Calculated properties

| Formula | Functional | Closest Ta separation at the energetically most favourable adsorption site [Å] | Height above the topmost atom of the clean surface at the most stable adsorption site [Å] | Bader charge in the most favourable adsorption site [e] | abs(m_s) of the adatom from Hirshfeld partitioning, lowest-energy adsorption site [μ_B] |
|---|---|---|---|---|---|
| a single S adatom on Ta(110) | r²SCAN+rVV10 | 2.42 | 1.67 | -1.10 | 0.00 |